First-principles data

At the r2SCAN meta-GGA level, Sc₂CoIn (P4/mmm) shows a ρ × λ (worst axis) of 28.9 ×10⁻¹⁶ Ω m² and a spin polarization of the current of 39 %.
At the r2SCAN meta-GGA level, BaLa₂In₃ (P4/mmm) shows a ρ × λ (worst axis) of 50.9 ×10⁻¹⁶ Ω m².